La5Ge4 (space group No. 62) by r²SCAN (remark: the magnetic order is undecided) => maximum magnetic moment on an individual atom 0.13 μB, magnetization 0.04 T, Fermi-level spin polarization magnitude 16 %
AgCu4Pr (space group No. 216) by r²SCAN => E_f -0.16 eV per atom
ScAuBa2O4 (space group No. 123) by a search for surface states (r²SCAN) (remark: may differ on a face or cut of like energy) => calculated in-gap extent of unoccupied surface states below the bulk CBM 0.00 eV, calculated extent of occupied surface states into the band gap 0.55 eV, calculated portion of the bandgap spanned by surface states 0.55 eV
luzonite-type AlGa3As4 by HSE06 => HSE06 hole complexity factor 2.0, smallest principal hole effective mass (HSE06) 0.42 mₑ, largest principal hole effective mass (HSE06) 0.42 mₑ, smallest HSE06 direct gap between the top two valence bands near the band edge 0.00 eV, assured hole Fermi surface complexity factor (HSE06) 2.0, assured valence-band density of states effective mass at the HSE06 level 0.68 mₑ
Dy2HfO5 (space group Cmcm) by r²SCAN => atomic volume 15.5 Å³/atom
Pd7MnAs2 (space group No. 139) by r²SCAN => atomic volume 16.0 Å³/atom
Zn4CdS5 (space group No. 82) by the study of doping limits (r²SCAN, against HSE06's band edges) => E_F − E_V at the p-type doping limit -0.24 eV, n-type doping limit below the CBM 0.00 eV
Ti8GeSi7 (space group No. 2) by r²SCAN => bulk modulus 152 GPa
Al4HfC4 (space group No. 164) by LDA => bulk modulus 193 GPa
Cd2MgTe3 (space group No. 9) by r²SCAN+rVV10 => atomic volume 34.2 Å³/atom
In2CaO4 (space group No. 227), face: (1 0 0), atoms: as cut by a search for surface states (r²SCAN) => calculated band gap at the surface 0.30 eV
HfTaN2 (space group Pbcm), neutral N vacancy by r²SCAN => change in net magnetic moment per vacancy 0.00 μB
Bi2OS2 (space group No. 129), hydrogen interstitial by r²SCAN+rVV10, against HSE06's band edges => H⁺ interstitial formation energy at the valence band edge -0.05 eV
WMnYKO6 (space group No. 4) by r²SCAN+U => volumetric mass density 6.11 g/cm³, decomposition energy (negative if stable) 12 meV atom⁻¹
ZnMg2O3 (space group No. 164) by r²SCAN+U => total magnetic moment per atom 0.00 μB/atom
Ti3SiN (space group No. 63), (130) face by r²SCAN => r²SCAN adsorption energy of O -2.988 eV
InAuTe2 (space group No. 121) by r²SCAN => E_f -0.33 eV per atom
AlBeIr2 (space group No. 225) by r²SCAN => total magnetic moment per atom 0.00 μB/atom
Ti3PdZn2 (space group P4mm) by GGA-PBEsol => E_f -0.34 eV per atom
Ga7Ta8ReF48 (space group P1) by r²SCAN => volumetric mass density 4.93 g/cm³, decomposition energy (negative if stable) 123 meV atom⁻¹, cohesion energy 5.06 eV per atom
In4Sb2S9 (space group No. 11) by HSE06+D3 => atomic volume 22.4 Å³/atom
AlCa3N3 (space group No. 14) by HSE06 => calculated direct gap E_g^dir 3.84 eV
nitratine (NaNO3) (space group No. 167) by r²SCAN => volumetric mass density 2.32 g/cm³, cohesion energy 3.88 eV per atom [lab value: density 2.25 g/cm³ (soda-niter), cohesive energy 1795.4 kJ/mol (298 K)]
chalcopyrite AlCuTe2 by r²SCAN => calculated direct gap E_g^dir 1.65 eV [lab value: band gap 2.06 eV (chalcopyrite, 300 K)]